We ran r²SCAN on the (111) surface of Ni (Fm-3m) (slab: large) and found that its energy of hydrogen adsorption with the regularized-restored SCAN (r²SCAN) functional is -0.51 eV, its adsorption energy of CO calculated with the r²SCAN functional is -1.762 eV and its atomic hydrogen adsorption energy minus CO adsorption energy from the r²SCAN meta-GGA is 1.26 eV.
We ran r²SCAN on the Zr₅Te₄ (110) surface (I4/m) and found that its energy of hydrogen adsorption with the regularized-restored SCAN (r²SCAN) functional is -0.74 eV.
When the MgZr₄N (100) surface (C2/c) is calculated with r²SCAN, the energy of hydrogen adsorption with the regularized-restored SCAN (r²SCAN) functional is -1.18 eV.
When the Cu₆AlO₈ (011) surface (Immm) is calculated with r²SCAN, the energy of hydrogen adsorption with the regularized-restored SCAN (r²SCAN) functional is -1.87 eV, the adsorption energy of CH₃ calculated with the r²SCAN functional is -0.57 eV and the atomic hydrogen adsorption energy minus CH₃ adsorption energy from the r²SCAN meta-GGA is -1.30 eV.
When the HfTiCu (001) surface (P4/nmm) is calculated with r²SCAN, the energy of hydrogen adsorption with the regularized-restored SCAN (r²SCAN) functional is -0.94 eV, the energy of sulfur adsorption with the regularized-restored SCAN (r²SCAN) functional is -4.51 eV and the E_ads(H) − E_ads(S) (r2SCAN) is 3.57 eV.
We ran r²SCAN on the Au₂TiAl (110) surface (Fm3̄m) and found that its energy of hydrogen adsorption with the regularized-restored SCAN (r²SCAN) functional is -0.37 eV, its adsorption energy of OH calculated with the r²SCAN functional is -1.643 eV and its atomic hydrogen adsorption energy minus OH adsorption energy from the r²SCAN meta-GGA is 1.27 eV.
We ran r²SCAN on the MnNi₅P (001) surface (P4/mmm) and found that its energy of hydrogen adsorption with the regularized-restored SCAN (r²SCAN) functional is -0.59 eV, its energy of oxygen adsorption with the regularized-restored SCAN (r²SCAN) functional is -0.02 eV and its E_ads(H) − E_ads(O) (r2SCAN) is -0.57 eV.
When the zirconium monogermanide (001) surface (Pnma) (slab: large) is calculated with r²SCAN, the energy of hydrogen adsorption with the regularized-restored SCAN (r²SCAN) functional is -0.15 eV.
We ran r²SCAN on the (111) surface of Sr2Au3Sb (Fmmm) and found that its energy of hydrogen adsorption with the regularized-restored SCAN (r²SCAN) functional is -0.069 eV, its adsorption energy of CO calculated with the r²SCAN functional is -0.45 eV and its atomic hydrogen adsorption energy minus CO adsorption energy from the r²SCAN meta-GGA is 0.38 eV.
When TmPt₂ (Fd3̄m) is calculated with r²SCAN, the energy of hydrogen adsorption with the regularized-restored SCAN (r²SCAN) functional is -0.71 eV and the adsorption energy of CO calculated with the r²SCAN functional is -2.347 eV.
When the (10-10) surface of Zr5Sn4 (P63/mcm) is calculated with r²SCAN, the energy of hydrogen adsorption with the regularized-restored SCAN (r²SCAN) functional is -1.38 eV.
We ran r²SCAN on the 1T-tantalum disulphide (0001) surface and found that its energy of hydrogen adsorption with the regularized-restored SCAN (r²SCAN) functional is 0.95 eV.